Simulation summary

InNbO4 in P-1 by HISS (remark: doubtful: it includes the strain energy of another functional's geometry) → configurational energy (P2/c ordering taken as zero) 78.74 meV/atom
MoO4Pt in P21212 by MS-PBEl (remark: doubtful: it includes the strain energy of another functional's geometry) → configurational energy (P2/c ordering taken as zero) 44.86 meV/atom